According to HSE, N on O's site with added H near the interface of amorphous SiO2 on amorphous InGaZnO4 (model 2) (3.5 Å into the amorphous InGaZnO4 from interface 2) (remark: one site in one model; the passivant doesn't stay bonded at the defect; this method missed its lab check) has an isotropic 14N hyperfine parameter at the most spin-polarized atom in charge state +1 of 31.6 MHz. According to HSE, N substituting for O, with H added, near the a-Al2O3/a-InGaZnO4 interface (2.7 Å into the amorphous Al2O3 from interface 1) (remark: one site in one model; the passivant doesn't stay bonded at the defect; this method missed its lab check) has an isotropic 14N hyperfine parameter at the most spin-polarized atom in charge state +3 of 30.4 MHz. At the HSE level, N_O point defect close to the interface of amorphous HfO2 on amorphous InGaZn4O7 (1.7 Å into the amorphous HfO2 from interface 2, at a site bonded to 3 Hf) (remark: one site in one model; this method missed its lab check) shows an isotropic 14N hyperfine parameter at the most spin-polarized atom in charge state +4 of 46.3 MHz. According to HSE, a Ga vacancy with added 2 H near the interface of Si3N4 on the polar faces of Al0.25Ga0.75N (3.2 Å into the Al0.25Ga0.75N from interface 1, the metal face, (0001), of Al0.25Ga0.75N against Si3N4) (remark: one site in one model; this method missed its lab check) has an isotropic 14N hyperfine parameter at the most spin-polarized atom in charge state +2 of 29.2 MHz. According to HSE, interstitial O near the interface of Al2O3 on GaN(0001) (2.2 Å into the GaN from interface 1, the Ga face, (0001), of GaN against Al2O3, bonded to 4 Ga at charge +2, bonded to 3 Ga at charge -2) (remark: one site in one model; the defect moves or rebonds away from this site; its depth differs with its charge; this method missed its lab check) has an isotropic 14N hyperfine parameter at the most spin-polarized atom in charge state +1 of 38.0 MHz.